{"formula": "(001)-oriented YZr5Zn6 surface", "sg": "Immm", "case": "14.1-Å-thick slab", "xc": "HISS", "work function Φ [eV]": 4.21}
{"formula": "IrGe4", "sg": "C2/c", "case": "neutral missing Ir atom, supercell of 30 atoms, under iridium-rich conditions", "xc": "HSE06", "remark": "doubtful: it includes the strain energy of another functional's geometry", "defect formation enthalpy ΔH_f [eV]": 2.80}
{"formula": "Ti3InS6", "sg": "P-3m1", "case": "P substituting for S (site 1 of 3), substituted fraction x = 1/18", "xc": "r2SCAN+rVV10", "lattice constant a [Å]": 3.417, "cell length c [Å]": 19.46, "mean dopant–neighbour distance over the 3 closest atoms [Å]": 2.483, "atomic volume change ΔΩ/Ω_0 [%]": 0.063}
{"formula": "Sr2Ag2ZrSe4S", "sg": "Cm", "xc": "SevenNet-0+D3(BJ) (machine-learned potential)", "G_Hill [GPa]": 18.92, "modulus of elasticity (Hill average) [GPa]": 50.91, "maximum zone-centre vibrational frequency of the computational cell [1/cm]": 257.0, "enthalpy of mixing ΔH_mix from the C2/m end members Sr2Ag2ZrS5 and Sr2Ag2ZrSe5 [meV atom⁻¹]": -0.911, "Poisson's ratio (Hill)": 0.345, "longitudinal acoustic velocity (polycrystalline average) [km s⁻¹]": 3.744}
{"formula": "In5Ge", "case": "(010) film, about 8 Å thick", "xc": "HSE06", "theoretical E_g [eV]": 0.00}
{"formula": "BaAgSi", "case": "(11-20) surface slab, thickness ≈ 11 Å, indices referred to the ordered cell, Cu substituted for the outermost Ag", "xc": "r²SCAN", "density of states within about 0.2 eV of the Fermi energy [states/eV per atom]": 0.784}
{"formula": "TiAg4", "sg": "I4/m", "xc": "PBEsol", "enthalpy of formation [eV/atom]": 0.00}
{"formula": "Mg2Hf2CuAgZn2", "sg": "P-4m2", "xc": "PET-OMat-S (machine-learned potential)", "atomic volume [Å³ per atom]": 17.5}
{"formula": "V5Ga3", "sg": "I-4m2", "xc": "PBEsol", "density of states within about 0.2 eV of the Fermi energy [states/eV per atom]": 0.653, "G_Hill [GPa]": 57.44, "modulus of elasticity (Hill average) [GPa]": 155.1, "elastic stiffness constant C11 [GPa]": 209.6, "elastic stiffness constant C12 [GPa]": 189.4, "elastic stiffness constant C13 [GPa]": 127.3}
{"formula": "Sc4S3", "sg": "Cmmm", "case": "Br substituting for S (site 1 of 2), substituted fraction x = 1/12", "xc": "r²SCAN", "density of states within about 0.4 eV of the Fermi energy [states/eV per atom]": 0.579}
{"formula": "RaSrBr4", "sg": "R-3m", "case": "neutral missing Br atom (4-fold site), 24-atom cell, μ_i = μ_i(pure element)", "xc": "PBEsol", "defect formation enthalpy ΔH_f [eV]": 4.10}
{"formula": "alpha-PbO2-type magnesium difluoride", "case": "Bi substituting for Mg, substituted fraction x = 1/8", "xc": "PBEsol", "total spin magnetic moment of the cell [Bohr magnetons]": 1, "maximum site-projected spin moment [Bohr magnetons]": 0.311}
{"formula": "VMnFeCo", "sg": "F-43m", "xc": "r²SCAN", "remark": "doubtful", "density of states within about 0.4 eV of the Fermi energy [states/eV per atom]": 0.359, "electron spin polarization in an energy window around E_F [%]": 42.92, "maximum site-projected spin moment [Bohr magnetons]": 3.138}
{"formula": "Hf6CN5", "sg": "R-3", "xc": "PBEsol", "density of states within about 0.4 eV of the Fermi energy [states/eV per atom]": 0.232}
{"formula": "stannite copper zinc tin sulfide", "case": "Pt substituting for Cu, substituted fraction x = 1/10", "xc": "HSE06", "theoretical largest energy gap near the Fermi level [eV]": 0.619, "theoretical occupied-unoccupied gap [eV]": 0.000}
{"formula": "Nb2CrPt9", "sg": "P4/mmm", "case": "neutral Cr-on-Pt antisite (site 2 of 4), 24-atom cell", "xc": "r²SCAN", "density of states within about 0.4 eV of the Fermi energy [states/eV per atom]": 0.583, "electron spin polarization in an energy window around E_F [%]": 11.21, "total spin magnetic moment of the cell [Bohr magnetons]": 11.96, "maximum site-projected spin moment [Bohr magnetons]": 3.663}